Calculations on LaPt2B in P6222 with r2SCAN yield a temperature derivative of thermal pressure in the a direction at 300 K of 4.0 MPa/K, a ∂Pb/∂T at constant strain at 300 K of 4.0 MPa/K and a thermal pressure slope ∂Pth/∂T along c at 300 K of 3.4 MPa/K.
With r2SCAN, we obtain for V2AlC MAX phase in P63/mmc a temperature derivative of thermal pressure in the a direction at 300 K of 3.8 MPa/K, a ∂Pb/∂T at constant strain at 300 K of 3.8 MPa/K and a thermal pressure slope ∂Pth/∂T along c at 300 K of 3.7 MPa/K.
With r2SCAN, we obtain for GaAlN2 in Pmc21 a temperature derivative of thermal pressure in the a direction at 300 K of 2.1 MPa/K, a ∂Pb/∂T at constant strain at 300 K of 2.1 MPa/K and a thermal pressure slope ∂Pth/∂T along c at 300 K of 1.9 MPa/K.
With r2SCAN, we obtain for Ga in Cmce a temperature derivative of thermal pressure in the a direction at 300 K of 3.9 MPa/K, a ∂Pb/∂T at constant strain at 300 K of 3.1 MPa/K and a thermal pressure slope ∂Pth/∂T along c at 300 K of 3.0 MPa/K.
Calculations on Ta (tantalum) in P-421m, no. 113 with r2SCAN yield a temperature derivative of thermal pressure in the a direction at 300 K of 3.0 MPa/K, a ∂Pb/∂T at constant strain at 300 K of 3.0 MPa/K and a thermal pressure slope ∂Pth/∂T along c at 300 K of 3.8 MPa/K.
Calculations on AgPPd5 in P4/mmm, no. 123 with r2SCAN yield a temperature derivative of thermal pressure in the a direction at 300 K of 6.5 MPa/K, a ∂Pb/∂T at constant strain at 300 K of 6.5 MPa/K and a thermal pressure slope ∂Pth/∂T along c at 300 K of 6.2 MPa/K.
With r2SCAN, we obtain for HfAl4C4 in P-3m1 a temperature derivative of thermal pressure in the a direction at 300 K of 2.9 MPa/K, a ∂Pb/∂T at constant strain at 300 K of 2.9 MPa/K and a thermal pressure slope ∂Pth/∂T along c at 300 K of 3.8 MPa/K.
Calculations on Ru7W in P-6m2, no. 187 with r2SCAN yield a temperature derivative of thermal pressure in the a direction at 300 K of 5.4 MPa/K, a ∂Pb/∂T at constant strain at 300 K of 5.4 MPa/K and a thermal pressure slope ∂Pth/∂T along c at 300 K of 7.4 MPa/K.
Calculations on GaO6SbSr2 in I4/m, no. 87 with r2SCAN yield a temperature derivative of thermal pressure in the a direction at 300 K of 5.4 MPa/K, a ∂Pb/∂T at constant strain at 300 K of 5.4 MPa/K and a thermal pressure slope ∂Pth/∂T along c at 300 K of 3.5 MPa/K.
Calculations on IrO16Ru7 in Immm, no. 71 with r2SCAN yield a temperature derivative of thermal pressure in the a direction at 300 K of 3.5 MPa/K, a ∂Pb/∂T at constant strain at 300 K of 3.5 MPa/K and a thermal pressure slope ∂Pth/∂T along c at 300 K of 2.3 MPa/K.
With r2SCAN, we obtain for stannite-type Cu2GeHgS4 a temperature derivative of thermal pressure in the a direction at 300 K of 2.4 MPa/K, a ∂Pb/∂T at constant strain at 300 K of 2.4 MPa/K and a thermal pressure slope ∂Pth/∂T along c at 300 K of 2.2 MPa/K.
Calculations on Pd2Si2Sr in I4/mmm, no. 139 with r2SCAN yield a temperature derivative of thermal pressure in the a direction at 300 K of 4.4 MPa/K, a ∂Pb/∂T at constant strain at 300 K of 4.4 MPa/K and a thermal pressure slope ∂Pth/∂T along c at 300 K of 3.1 MPa/K.
With r2SCAN, we obtain for MgPtSi in Pnma, no. 62 a temperature derivative of thermal pressure in the a direction at 300 K of 5.0 MPa/K, a ∂Pb/∂T at constant strain at 300 K of 5.6 MPa/K and a thermal pressure slope ∂Pth/∂T along c at 300 K of 4.1 MPa/K.
With r2SCAN, we obtain for In2PtSr in Cmcm, no. 63 a temperature derivative of thermal pressure in the a direction at 300 K of 3.1 MPa/K, a ∂Pb/∂T at constant strain at 300 K of 2.3 MPa/K and a thermal pressure slope ∂Pth/∂T along c at 300 K of 2.8 MPa/K.
With r2SCAN, we obtain for Ir2Si in Pnma a temperature derivative of thermal pressure in the a direction at 300 K of 6.8 MPa/K, a ∂Pb/∂T at constant strain at 300 K of 6.1 MPa/K and a thermal pressure slope ∂Pth/∂T along c at 300 K of 5.8 MPa/K.
Calculations on Gd2O5Zr in Cmcm, no. 63 with r2SCAN yield a temperature derivative of thermal pressure in the a direction at 300 K of 1.9 MPa/K, a ∂Pb/∂T at constant strain at 300 K of 1.6 MPa/K and a thermal pressure slope ∂Pth/∂T along c at 300 K of 1.9 MPa/K.